DFT results

## La5Ag4Sn (P4/mmm, no. 123), +1.12% shear, axes [110] and [001]
r2SCAN+SOC results
density of states within about 0.2 eV of the Fermi level: 0.895 states/eV per atom